1. cubic ZrV₂O₇ in Pa-3: r²SCAN shear modulus 32 GPa, Young's modulus 84 GPa
2. trigonal NaRhTe₂ in P-3m1: r2SCAN+rVV10 shear modulus 28 GPa, Young's modulus 72 GPa
3. hexagonal TiReSi in P-62m: r²SCAN shear modulus 143 GPa, Young's modulus 357 GPa
4. Heusler Co₂VGa: r²SCAN shear modulus 108 GPa, Young's modulus 277 GPa